Computed values

Task: estimate the ωB97X-D3(BJ) result for gaseous BH2(OH2) (name: aquadihydridoboron) (remark: the neutral has a lower form).
Answer: B(center)–H(ligand) distance 1.197 Å, B-O internuclear distance 1.670 Å, H–B–H valence angle 125 ° and bond angle ∠(H–B–O) 105 °

Task: estimate the ωB97X-D3(BJ) result for the homogeneous gas reaction in which BBr3 and BH3 swap ligands to yield BHBr2 and BH2Br.
Answer: r(B–H) for the bond formed in the first product 1.19 Å, Mayer bond index for the B-H bond formed in the first product 0.99, Hirshfeld partial charge on the B atom of the first product 0.12 e, B-Br distance (new bond, second product) 1.89 Å, Mayer bond order between the newly bonded B and Br atoms in the second product 1.34 and partial atomic charge of boron in the second product (Hirshfeld method) 0.15 e

Task: estimate the PBE0-D3(BJ) result for gaseous BH2(tBu).
Answer: B-H bond length (central atom to ligand) 1.199 Å, B-C bond length (central atom to ligand) 1.555 Å, q_IAO of the central B 0.05 e and net Bader charge on the B center 1.91 e

Q: What does PBE0-D3(BJ) give for gaseous BH3(NCMe) (NCMe: acetonitrile)?
A: The B-H bond length (central atom to ligand) is 1.210 Å, the B-N bond length (central atom to ligand) is 1.535 Å, the q_IAO of the central B is -0.43 e and the net Bader charge on the B center is 1.84 e.